[rev-vdW-DF2] dissociation of adsorbed COH into CO* and H* on Si-terminated Mo5Si3(110) (remark: this method missed its lab check): barrier height from the adsorbed reactant to the transition state = 1.04 eV
[RPA on r2SCAN's orbitals] interstitially incorporated Al in amorphous Na2Si2O5, q = +3, mean over supercells (remark: not checked against measurements; a learned potential made the glass; a lower path may be missing; from 1 of 2 cells): r2SCAN-referenced change in the barrier to diffuse 10 Å away from the lowest site = -0.02 eV
[r2SCAN molecular dynamics] Si0.5Ge0.5(100)-(2×1), with one Cl on each dimer atom, one impact of a neutral 25 eV Ar atom, incident along the normal, aimed at a point 0.1 Å from the middle of the widest gap between the top atoms, on a line that passes 1.85 Å from Ge 1.2 Å below the top and 0.23 Å from Ge 2.5 Å below the top, slab at 0 K, depths below the host's highest atom, negative above it (remark: one trajectory, not a mean): ΔE_pot(t = 37.1 fs) = 1.10 eV, ΔE_pot(t = 43.3 fs) = 3.54 eV, ΔE_pot(t = 57.2 fs) = 17.70 eV, ΔE_pot(t = 70.1 fs) = 9.53 eV, ΔE_pot(t = 129.8 fs) = 14.77 eV, ΔE_pot(t = 183.8 fs) = 14.90 eV
[RPBE on r2SCAN+rVV10 geometries] K adatom on suspended graphene with a double vacancy in which 4 of the edge carbons are substituted by N (remark: the same calculation in r2SCAN+rVV10 missed its lab check): binding energy at the most stable site, relative to the free atom (positive = bound) = 2.63 eV, relative energy of the permeation transition state (reference: isolated atom) = 1.45 eV, energy relative to an adatom on the pristine sheet at its deepest site = -1.75 eV, ΔE_TS for passing through the sheet (ref. adatom on pristine sheet) = 2.34 eV
[PBE0-D3(BJ)//ωB97X-D3(BJ)] the gas-phase dissociation CoH(CO)2 → Co(CO)2 + H (remark: not checked against measurements; the double hybrid and the other functionals disagree): ΔE_diss(0 K) = 2.16 eV
[rev-vdW-DF2//r2SCAN+rVV10] amorphous HfO2 with 6.7 OH/nm², reaction C5H7O2* + H2O → Hacac + OH* at a full inhibitor layer of acetylacetone (enol) (bound by Hacac + OH* → C5H7O2* + H2O; 3.3 per nm²), surface cell area 1.19 nm² (remark: r2SCAN+rVV10 missed its lab check on layers' densities and losses; one patch of a glass that a learned potential made): ΔE_rxn (separated reactants → separated products) = 0.57 eV
[r2SCAN-D4/SMD//B3LYP-D4] acid hydrolysis of the Si–N bond in the silicon nitride cluster model Si(NH2)2F-NHSiH3 by H3O⁺ in aqueous solution, explicit solvation by 4 further H2O, 1 mol dm⁻³ etchant, by an associative mechanism (remark: this method missed its lab check; probably overstates the barrier, as another protonated group would leave first; ωB97M-V's Si-N barriers are far below those from measured etch rates): activation free energy at 25 °C (largest rise from the reactants or any earlier minimum) = 31.6 kJ/mol, log₁₀(k_TST/s⁻¹) per bond (25 °C, [etchant] = 1 M) = 7.3
[r2SCAN+rVV10] polar orthorhombic (Pca21) Hf0.5Zr0.5O2 with Al on 6.25% of the cation sites and compensating vacancies on 1.56% of the O sites, (001) film at -2% biaxial strain, one quasi-random Hf15Zr15Al2O63 cell, uniform polarization reversal with the polar and spacer layers swapping roles: mean anion displacement between the two polarization states, relative to the cations = 0.474 Å, mean effective charge of an anion over its switching displacement = -2.04 e
[r2SCAN+rVV10] otherwise H-covered Si(001)-2×1 with unrebonded SB steps, reaction SnCl4(g) → SnCl3* + Cl* (dissociative adsorption) at two neighbouring atoms of a step's edge (bare Si and bare Si), 4.73 nm² cell (remark: not checked against measurements): reaction energy at the most stable site found, from separated reactants to product = -3.02 eV
[DFT-r2SCAN] GaN:Ge (P6_3mc, N_Ge = 6.1×10²⁰ cm⁻³, substitutional on 1.39% of the Ga sublattice), periodic dopants in charge state q = 0, undoped lattice parameters from r2SCAN, w/o SOC (remark: not checked against measurements): electron Fermi energy (E_F − E_c) with the donors replaced by host atoms and their electrons compensated by jellium = 0.970 eV
[r2SCAN+rVV10] one Rh atom on a free-standing octahedral (1T) TiS2 monolayer missing one S atom from the upper face and a nearest S atom from the lower face (remark: this method missed its lab check; includes a lasting relaxation of the sheet; the empty opening is metastable): binding energy at the most stable site, relative to the free atom (positive = bound) = 5.08 eV, relative energy of the permeation transition state (reference: isolated atom) = -4.35 eV, E_f at the lowest-energy site (μ_Rh = bulk Rh) = 0.71 eV, transition-state energy of through-layer migration, bulk rhodium as reference = 1.44 eV, energy relative to an adatom on the pristine sheet at its deepest site = -0.47 eV, ΔE_TS for passing through the sheet (ref. adatom on pristine sheet) = 0.25 eV
[r2SCAN molecular dynamics] bare (111) face of Pt, one impact of a neutral 14.3 eV Xe atom, incident axis tilted 45° from the surface normal, two top-layer Pt atoms 1.08 and 1.87 Å off axis, slab T = 0 K (remark: not checked against measurements; one trajectory, not a mean): final kinetic energy of the scattered Xe atom = 7.26 eV, percentage of initial kinetic energy retained by the reflected xenon = 50.7 %, exit angle of the scattered Xe from the surface normal = 55 deg, angular deflection of the scattered xenon from its initial direction = 82 deg
[r2SCAN + T-matrix and Boltzmann transport] 4H-SiC [P63mc], substitutional Te impurity at the C site (TeC), 4H phase, carbon k position, q = +2, 1×10²⁶ defects/m³, orientation-averaged, no scattering by free electrons or holes (remark: this method missed its lab check on dopants that give free carriers; the defect's scattering is probably a little low): κ_lat at 300 K with the defect modeled as a pure force-constant perturbation = 267 W/(m·K)
[DFT-PBEsol] Cu at the bcc Mo Σ3(110) twist grain boundary, areal solute density 1/0.84 nm⁻² (remark: the same calculation in r2SCAN missed its lab check): segregation energy at the most stable site, relative to a substitutional site in bulk Mo (negative = favorable segregation) = -0.25 eV
[DFT-PBEsol] single Ru adatom on Ru(0001) with a 3:1 Ru:Mg mixed surface layer (remark: the added element's arrangement is assumed): closest Ru separation at the diffusion saddle point (lowest-barrier hop) = 2.19 Å, Δz from the clean surface's topmost atom, at the saddle point of the hop with the lowest activation energy = 1.28 Å, atoms-in-molecules (AIM) charge at the saddle point of the minimum-barrier hop = -0.40 e, magnitude of the adatom's Hirshfeld spin moment at the transition state of the lowest-barrier hop = 0.00 Bohr magnetons
[transition-state theory on r2SCAN+rVV10] amorphous Si3N4 functionalized with NH2 (4.3/nm²) and NH (4.3/nm²), etch step (*N)SiF3 + HCl(g) → *NH + SiClF3(g) (HCl breaking the last Si-N back bond; once the site has reacted with 2 HF), four-coordinate Si site, Si-F = 1.58/1.58/1.58 Å and Si-N = 1.67 Å in the initial state, 1.67 Å bond dissociates, 1.16 nm² periodic cell (remark: this method missed its lab check on barriers; its edge-sharing tetrahedra may be unusually reactive; one patch of a glass that a learned potential made; one site of one small amorphous model; the surface is metastable, as it has a lower form): decadic logarithm of the barrier-crossing frequency per vacant site in s⁻¹ from the gas at 1 Torr and 25 °C = -5.8, decadic logarithm of the barrier-crossing frequency per vacant site in s⁻¹ from the gas at 1 Torr and 250 °C = -2.5, decadic logarithm of the barrier-crossing frequency per vacant site in s⁻¹ from the gas at 1 Torr and 600 °C = -0.7, decadic logarithm of the barrier-crossing rate constant in s⁻¹ from the adsorbed state at 25 °C = -0.8, decadic logarithm of the barrier-crossing rate constant in s⁻¹ from the adsorbed state at 250 °C = 4.2, decadic logarithm of the barrier-crossing rate constant in s⁻¹ from the adsorbed state at 600 °C = 6.8
[DFT-r2SCAN] a-InGaZnO (In:Ga:Zn = 1:4:1), Ga atom (neighbours O at 1.79, 1.81 and 1.83 Å; nearest metal Ga at 2.92 Å; 1.91 Å from the defect) at an O vacancy (charge +1; the missing O was bonded to 2 Ga and 1 Zn; nearest metals Ga at 1.8 Å, Ga at 1.9 Å, Zn at 2.2 Å, Zn at 3.6 Å and Zn at 3.7 Å) (remark: a learned potential made the glass; this form is never the stable one in HSE06): local s spin magnetization inside the PAW sphere = 0.029 electrons, p-orbital spin population in the atom's PAW sphere = 0.052 electrons, local d spin magnetization in the PAW sphere = 0.011 electrons
[B3LYP-D4/C-PCM with 12 explicit outer waters] [IrCl3(H2O)3] species in an aqueous medium, singlet state, octahedral geometry: average Ir–Cl bond length = 2.388 Å, mean Ir–O(H2O) bond length = 2.090 Å, H-bond count with outer waters (solute as donor) = 6, total number of HBs accepted from the outer solvating waters = 7
[PBEsol ΔSCF on r2SCAN+rVV10 geometries] bare Rh(111), surface Rh atom (bonded to 9 Rh, and to C of the adsorbate; 0.2 Å above the adsorbate-free surface's top heavy atom; one of 2 alike) beside intact adsorbed CoCp(CO)2, coverage 1.01 per nm² (remark: its lab check passed, but had no case like this; at best metastable, as a reacted form is lower): Rh 3d5/2 XPS peak position on a Fermi-referenced binding-energy scale calibrated with one measured line = 307.28 eV, Rh 3d5/2 binding energy shift relative to the substrate peak = 0.06 eV
[HSE06 at r2SCAN's lattice] ZrHfO4 [Pc], substitutional C impurity at the O site (CO), polar orthorhombic phase, alternating Hf and Zr (001) planes, -2 charge state, 4-fold coordinated O site, C1 symmetry: ⟨d(C–Hf)⟩ over 2 Hf neighbors of the defect C = 2.112 Å
[transition-state theory on rev-vdW-DF2//r2SCAN+rVV10] amorphous Al2O3 with 7.2 OH/nm², dicarbonyl(methylcyclopentadienyl)(nitrosyl)molybdenum adsorbed on a full inhibitor layer of bis(dimethylamino)dimethylsilane (bound by SiMe2(NMe2)2 + H* → SiC4H12N* + C2H7N; 1.8 per nm²), less one molecule per cell,, surface cell area 1.11 nm² (remark: not checked against measurements; one patch of a glass that a learned potential made; the slab has a lower form; with estimated vibrations): Arrhenius activation energy of molecular desorption at 250 °C = 0.83 eV, base-10 logarithm of the rate constant for desorption of the intact molecule in s⁻¹ at 150 °C = 9.3, base-10 logarithm of the rate constant for desorption of the intact molecule in s⁻¹ at 250 °C = 11.2, base-10 logarithm of the rate constant for desorption of the intact molecule in s⁻¹ at 350 °C = 12.5
[ωB97M-V//ωB97X-D3(BJ)] gaseous SiF2(NEtMe)⁺, cation of: (ethylmethylamido)difluorosilicon: multiplicity of the most stable spin state = 1
[DFT-r2SCAN] Ga2O3 (amorphous), Ga atom (bonded to 4 O; 3.76 Å from the defect) at an O vacancy (charge 0; the missing O was bonded to 3 Ga; nearest metals Ga at 1.5 Å, Ga at 1.6 Å, Ga at 2.2 Å, Ga at 3.4 Å and Ga at 3.5 Å) (remark: not checked against measurements; a learned potential made the glass; with the core hole its sign may differ): initial-state ΔBE(Ga 1s) vs. the Ga mean in the defect-free film = 0.41 eV, initial-state Ga 1s core-level binding energy shift relative to the same atom in the defect-free structure = -0.17 eV
[B3LYP-D4/C-PCM with no outer waters] [Ce(C2H3O2)(OH)(H2O)5]⁺(aq), distorted dodecahedral, doublet, ligand bound by 2 carboxyl O; ligand, in any protonation state: acetate: r(O–H) for the most positive H = 0.970 Å, zero-point energy = 466.4 kJ/mol, coordination number of Ce = 8
[RPBE//rev-vdW-DF2] Ni(CO)3(ads) → Ni(CO)2(ads) + CO(ads) on mixed-terminated (Ni/Si) NiSi(111) (remark: the top lies below the separated reactants or products): barrier height from the adsorbed reactant to the transition state = -0.01 eV
[r2SCAN+rVV10//rev-vdW-DF2] the reaction HCl* → Cl* + H* on Co/Si-terminated CoSi(100) (remark: the same calculation in rev-vdW-DF2 missed its lab check; the slab's lower magnetic state isn't used): barrier height from the adsorbed reactant to the transition state = 0.09 eV, E_TS relative to the gas-phase reactant = -0.48 eV
[harmonic transition-state theory on rev-vdW-DF2] the reaction cyclo[CCCH2CHCCHCH2CH]* → cyclo[CCCH2CHCCCH2CH]* + H* on Ir(111) (remark: this method missed its lab check on barriers): log₁₀ of the forward rate constant k_f (s⁻¹) at 200 °C = 7.7, log₁₀ of the forward rate constant k_f (s⁻¹) at 300 °C = 8.6, log₁₀ of the forward rate constant k_f (s⁻¹) at 400 °C = 9.3, log10 of the site-normalized backward rate constant in s⁻¹ at unit coverages, 300 °C = 6.6
[binary-encounter-Bethe (BEB) theory on Hartree-Fock orbitals with an ωB97M-V threshold] gaseous Ni(O2CH)2, name: bis(formato)nickel (remark: not checked against measurements; Hartree-Fock's electronic state may differ from DFT's; a ground state's spin is unsure): peak total electron-impact ionisation cross-section = 11.1 Å², electron energy at which the ionization cross section peaks = 106 eV
[HSE06 on r2SCAN+rVV10 geometries] Hf0.5Zr0.5O2 (Pbcn, SG 60) with cerium at 6.25% of cation sites, lattice-matched to the polar phase's (001) plane under -1% biaxial strain, own minimum-energy orientation, cation disorder from a single Hf15Zr15Ce2O64 SQS (remark: not checked against measurements): calculated energy gap (counting any defect levels) = 4.16 eV
[r2SCAN+rVV10] clean Si(001)-(2×1) capped with a single atomic layer of Sb, neutral Sn atom on Si's site, 2.36 nm² supercell: avg. Sn-host bond length (Sn in atomic layer 2) = 2.67 Å, mean length of the Sn atom's bonds to the host (in the third atomic layer (between the dimer rows)) = 2.56 Å, mean length of the Sn atom's bonds to the host (in the fourth atomic layer (between the dimer rows)) = 2.55 Å, mean length of the Sn atom's bonds to the host (in the fourth atomic layer (under a dimer row)) = 2.51 Å, mean distance from tin in the sixth atomic layer to its bonded host neighbours = 2.53 Å, mean length of the Sn atom's bonds to the host (in the ninth atomic layer) = 2.53 Å
[ωB97M-V//ωB97X-D3(BJ)] gaseous InF3(C2H4), name: (ethylene)trifluoroindium: energy change on relaxation and rearrangement of the cation after vertical ionization = -2.10 eV, ΔE for anion relaxation from the neutral equilibrium structure = -1.49 eV
[ωB97X-D3(BJ)] gaseous Cu(nacnac)(CO), name: carbonyl(N,N'-dimethyl-2,4-pentanediiminato)copper: zero point energy (ZPE) = 5.527 eV